Formula; Symmetry; System; Functional; Remark; Result
HfZrO4; Pc; W on Hf's site next to interstitial H, polar orthorhombic phase, Hf and Zr in alternate (001) planes, charge +1, C1 symmetry, local vibrational mode: the 2nd highest of 3, a bend or wag of H across its bond to O; r2SCAN; -; change in harmonic vibrational frequency on ¹⁸O labelling of one ¹⁶O lying 0.97 Å from the H of the defect -1.7 1/cm
gallium mononitride; -; boron–nitrogen complex (B_Ga–N_i), charge +3, Cs symmetry, local vibrational mode: the 8th highest of 13, mostly of atoms other than the defect's N and B, in a phonon gap; r2SCAN; its lab check passed, but had no case like this; "¹¹B→¹⁰B isotope shift of the harmonic frequency for the defect's B atom 1.2 1/cm; harmonic ¹⁴N → ¹⁵N isotope shift for an N atom 1.46 Å from the defect B atom -9.3 1/cm"
4H-carborundum; P6_3mc; silicon–nitrogen complex (Si_C–N_i), 4H polytype, charge +1, C1 symmetry, local vibrational mode: the highest of 5; r2SCAN; -; "harmonic ¹⁴N → ¹⁵N isotope shift for the defect N atom -29.8 1/cm; ²⁸Si→³⁰Si isotope shift of the harmonic frequency for the defect's Si atom -2.0 1/cm"
cubic yttrium sesquioxide; Ia-3; nitrogen–hydrogen complex (N_O–H_i), charge 0, C1 symmetry, local vibrational mode: the highest of 3, mainly a stretch of N-H; r2SCAN; -; "change in harmonic wavenumber upon deuteration at the defect's H site -884.4 1/cm; H/D wavenumber ratio in the harmonic approximation on deuteration of the defect 1.369; harmonic ¹⁴N → ¹⁵N isotope shift for the defect N atom -7.1 1/cm"